Simulation summary

We ran ωB97M-V//ωB97X-D3(BJ) on the gas-phase ligand exchange WH3(O)Cl + SiH4 → WH4(O) + SiH3Cl (remark: not checked against measurements) and found that its 298 K reaction enthalpy is 104.9 kJ/mol, its ΔrG(100 °C, 1 bar) is 98.5 kJ/mol, its ΔrG(200 °C, 1 bar) is 96.7 kJ/mol, its ΔrG(300 °C, 1 bar) is 95.0 kJ/mol and its ΔrG(400 °C, 1 bar) is 93.2 kJ/mol.
We ran PW6B95-D3(BJ)//ωB97X-D3(BJ) on the homogeneous gas-phase protolytic reaction between Si(OCH3)4 and HCOOH producing Si(OCH3)3(OCHO) and CH3OH and found that its 298 K reaction enthalpy is 14.1 kJ/mol.
When the homogeneous gas-phase protolytic reaction between Si(CH3)2(OH)2 and H2O producing Si(CH3)(OH)3 and CH4 is calculated with ωB97M-V//ωB97X-D3(BJ), the 298 K reaction enthalpy is -114.7 kJ/mol, the ΔrG(100 °C, 1 bar) is -114.3 kJ/mol, the ΔrG(200 °C, 1 bar) is -113.8 kJ/mol, the ΔrG(300 °C, 1 bar) is -113.2 kJ/mol and the ΔrG(400 °C, 1 bar) is -112.5 kJ/mol.
When the homogeneous gas-phase protolytic reaction between SiHI2OH and H2O producing SiI2(OH)2 and H2 is calculated with ωB97M-V//ωB97X-D3(BJ), the 298 K reaction enthalpy is -97.4 kJ/mol, the ΔrG(100 °C, 1 bar) is -86.9 kJ/mol, the ΔrG(200 °C, 1 bar) is -84.3 kJ/mol, the ΔrG(300 °C, 1 bar) is -82.0 kJ/mol and the ΔrG(400 °C, 1 bar) is -80.0 kJ/mol.
When the gas-phase reaction NiCl2 + NH3 → NiCl(NH2) + HCl is calculated with CCSD(T)//PBE0-D3(BJ) (remark: not checked against measurements; the program warned about an electronic state; a large T1 diagnostic), the ΔH_298K for the reaction is 78.1 kJ/mol.
When the gas-phase ligand exchange RuOF4 + GeH4 → RuH(O)F3 + GeH3F is calculated with CCSD(T)//ωB97X-D3(BJ) (remark: not checked against measurements; a species has a lower, rearranged form), the 298 K reaction enthalpy is -93.6 kJ/mol.
We ran ωB97M-V//ωB97X-D3(BJ) on the homogeneous gas-phase protolytic reaction between B(CH3)3 and CH3OH producing B(CH3)2(OCH3) and CH4 and found that its 298 K reaction enthalpy is -143.2 kJ/mol, its ΔrG(100 °C, 1 bar) is -133.8 kJ/mol, its ΔrG(200 °C, 1 bar) is -131.5 kJ/mol, its ΔrG(300 °C, 1 bar) is -129.3 kJ/mol and its ΔrG(400 °C, 1 bar) is -127.1 kJ/mol.
When Al(CH3CH(CH3)O)(CH3)(NH2) + NH3 → Al(CH3CH(CH3)O)(NH2)2 + CH4 (gas phase) is calculated with CCSD(T)//ωB97X-D3(BJ), the 298 K reaction enthalpy is -84.6 kJ/mol.